DFT results

r²SCAN predicts that TiPt5P (P4/mmm) (+2% biaxial strain in the (001) plane) has a calculated band gap of 0.00 eV.

HLE17 gives La2PbI2 (R-3m) (remark: doubtful) a hole mass (harmonic mean over directions) of 2.005 m_e.

evGW0@r2SCAN predicts that SnS2O8 (C2/m) has a calculated band gap of 6.51 eV.

r²SCAN predicts that Rh2Ni7 (Fmmm) has a volume of 11.4 Å³ per atom.

HSE06+D3(BJ) gives C2H7ClN4O5 (P21/c) (at a pressure of 4 GPa) a volume of 8.2 Å³ per atom.

PBEsol0 gives Ba4SbTe2Br (I4/mmm) a calculated smallest direct gap of 1.849 eV.

r²SCAN predicts that FeAu4PdSb (P4/mmm) (remark: not the ground state) has a density of 13.58 g/cm³, a mean distance to the nearest neighbour of 2.831 Å, a lattice constant a of 3.983 Å, a lattice constant c of 8.264 Å and a mean distance from the Au site to its 10 nearest neighbours of 2.839 Å.

PET-OMat-S (machine-learned potential) gives Zr8V (I4/mmm) ((001) biaxial strain, ε = -3%) an energy relative to the unstrained cell of 3.072 meV/atom and a mean in-plane stress, positive in tension of -0.282 GPa.

r²SCAN gives Ir3GaGe2 (P6/mmm) a density of states within about 0.2 eV of the Fermi level of 0.438 states/eV per atom.

HSE predicts that K3GaH2F4 (C2/m) has a mean distance from the Ga site to its 6 nearest neighbours of 1.891 Å.

HSE12+SOC predicts that LiMg2AlSe4 (I-4) has an elastic Debye temperature of 273.8 K.

AK13 gives TlZnI3 (C2/m) an electron effective mass of 1.07 electron masses.